Simulation summary

[r2SCAN ΔSCF on r2SCAN+rVV10 geometries] surface-fluorinated monoclinic HfO2(001) bearing 7.6 bridging fluorine atoms per square nanometer, surface Hf atom (bonded to 4 O and 2 F, and to N of the adsorbate; 0.9 Å below the adsorbate-free surface's top heavy atom; one of 2 alike) beside intact adsorbed Hf(NMe2)4, adsorption density 0.95 nm⁻² (remark: its lab check passed, but had no case like this; one of several forms of this termination; the surface is metastable, as it has a lower form; its calibration, in a metal, may not carry over; less sure for a transition metal in a compound): Hf 4f7/2 core-level binding energy (CLBE, from the surface's pre-adsorption vacuum level, aligned to one measured peak) = 22.47 eV
[r²SCAN] oxygen vacancy in amorphous In–Ga–Mg–O (In:Ga:Mg = 1:1:1) (remark: a learned potential made the glass; not checked against measurements; the RPA puts such levels lower in energy; at some sites another trap is over 1 eV lower): σ of ε(+2/0) over sites = 0.31 eV, SD of the (+2/0) CTL over sites, with any downhill hop taken in both charge states = 0.26 eV, standard deviation among sites of the +2/0 charge transition level, both charge states confined to one site = 0.38 eV
[rev-vdW-DF2] the reaction HCOOH* → HCOO* + H* on Rh(211) precovered with 1.7 hfac per nm², 1.78 nm² cell, hfac: hexafluoroacetylacetonate (remark: this method missed its lab check on clean surfaces' barriers; the layer has a lower arrangement that the search missed; the search may have missed a lower arrangement of the layer; the clean surface's cell may differ in width): difference in gas-referenced transition-state energy between the covered and clean surfaces (covered − clean) = 0.05 eV
[r2SCAN+rVV10] GeSe glass, reaction Ge-Se + HCl → Ge-Cl + H-Se of one molecule with one Ge-Se bond, at one 2.4 Å bond picked as typical, with the attacked Ge bonded to 2 Se and 2 Ge, and the leaving Se to 2 Ge at an angle of 96° to the bond, before the molecule comes (remark: a learned potential made the glass): q_Bader(attacked Ge) = 0.44 e, net Bader charge on the departing Se = -0.52 e
[RPBE//r2SCAN+rVV10] 4H-SiC(11-20) with 18.6 Cl per nm² adsorbed onto the initially bare surface, reaction 1/2 Cl2(g) → Cl(surface), 1.07 nm² slab cell (remark: r2SCAN+rVV10 missed its lab check on metals; a rebuilt layer, which a real surface needn't reach): average reaction energy from zero to this coverage = -1.09 eV, mean energy change of the reaction on going from 14.9 nm⁻² to this coverage = 0.23 eV
[LAK on r2SCAN geometries] Ga2O3 in the amorphous phase, O atom (neighbours Ga at 1.83 Å (which has 3 O), Ga at 1.89 Å (3 O), Ga at 2.01 Å (6 O); 2.16 Å from the defect) at an O vacancy with one H 2.9 Å away (charge 0; as H on metal; the missing O was bonded to 3 Ga; the metals nearest to the vacant site are Ga at 1.4 Å, Ga at 1.8 Å, Ga at 2.6 Å, Ga at 3.4 Å and Ga at 3.5 Å) (remark: a learned potential made the glass; this form is never the stable one in HSE06): local s spin magnetization inside the PAW sphere = 0.005 electrons, p-orbital spin population in the atom's PAW sphere = 0.069 electrons
[r2SCAN+rVV10] a shorted capacitor of wurtzite Al0.67Sc0.33N (0001) between Mo(110) electrodes, 8 cation planes thick, ordered alloy with zigzag chains of the rarer cation, bcc Mo strained to fit the film, single domain, with Y in place of all the outermost cations at its top interface, polarized away from the top interface, planes counted from the interface that the polarization points away from (remark: not checked against measurements): DOS at the Fermi level in cation layer 1 = 0.58 per eV per cation, DOS at the Fermi level in cation layer 2 = 0.10 per eV per cation, DOS at the Fermi level in cation layer 3 = 0.013 per eV per cation, DOS at the Fermi level in cation layer 4 = 0.0022 per eV per cation, DOS at the Fermi level in cation layer 5 = 0.00054 per eV per cation, DOS at the Fermi level in cation layer 6 = 0.0015 per eV per cation
[r2SCAN on r2SCAN+rVV10 geometries] bare Pt(111), surface Pt atom (bonded to 2 H and 9 Pt; 0.1 Å above the adsorbate-free surface's top heavy atom) beside reacted SiH4 (split into SiH (on Pt) and 3 × H (on Pt)), coverage 0.94 per nm² (remark: other products may be lower): ground-state Bader charge of Pt = -0.01 e, atoms-in-molecules (AIM) charge on Pt with the core vacancy present and its charge counted = 0.07 e
[GGA-PBEsol] Co [Fm-3m, cubic], Si solute atom at the (111) surface, unreconstructed stepped (332) surface, 11.3 Å wide terraces, close-packed B steps with triangular microfacets, one first-layer Co at the terrace center replaced by Si every 7.3 Å parallel to the step: height relative to the unrelaxed terrace = 0.00 Å, closest Si-Co contact = 2.43 Å
[HSE] wurtzite GaN [P63mc], Al on Ga's site next to Ca on Ga's site, charge +1, spin 1, about C1 symmetry, nucleus: Ga with 4 N at 1.93 to 1.96 Å, 1.96 Å from the atom with the most spin: CQ(⁶⁹Ga) = 22.6 MHz, asymmetry parameter η = 0.19, net spin within the atom's Voronoi cell = -0.008 electrons, integrated s spin density inside the atomic PAW sphere = -0.006 electrons, p-orbital spin population in the atom's PAW sphere = -0.011 electrons, atomic d spin population ρd (PAW sphere) = 0.008 electrons
[r2SCAN+rVV10] ferroelectric t-PbZr0.5Ti0.5O3(001) (P4mm) between (001)-oriented platinum plates with no voltage across them, 16 cation planes thick, ending in (Zr,Ti)O2 below and PbO above, ordered alloy, fcc Pt strained to fit the film, abrupt single-domain model, polarized away from the top interface, planes counted from the interface that the polarization points away from (remark: not checked against measurements): average cation charge from Bader analysis in cation layer 7 = 1.40 e, average cation charge from Bader analysis in cation layer 8 = 2.46 e, average cation charge from Bader analysis in cation layer 9 = 1.40 e, average cation charge from Bader analysis in cation layer 10 = 2.46 e, average cation charge from Bader analysis in cation layer 11 = 1.40 e, average cation charge from Bader analysis in cation layer 12 = 2.46 e
[PBEsol on HSE06 geometries] monoclinic ZrO2 [P21/c], Ga on Zr's site next to a vacancy of O, charge +2, spin 1/2, on the O site with 3 Zr at a mean 2.09 Å, about C1 symmetry, nucleus: Ga with 5 O at 1.92 to 2.03 Å, part of the defect, 1.97 Å from the atom with the most spin: net spin within the atom's Voronoi cell = -0.007 electrons